Simulation summary

crystal; symmetry; method; bulk modulus [GPa]
Mo4Cr3WMn4Al4; P-43m; DFT (PBEsol); 220
Ca2MgAsBi; Cmc21; PET-OMAD-S+D3(BJ) (machine-learned potential); 42